According to HSE06, orthorhombic Ag$_5$Li intermetallic (Pmmm, No. 47) (with the lattice vectors of Ag$_5$Cu) has a calculated band gap of 0.00 eV.
According to r2SCAN, cubic Rb$_2$CaZnF$_6$ (rubidium calcium zinc fluoride) (Fm$\bar{3}$m, No. 225) (remark: doubtful) has a direction-averaged hole mass m$_h$ (harmonic mean) of 2.149 m_e.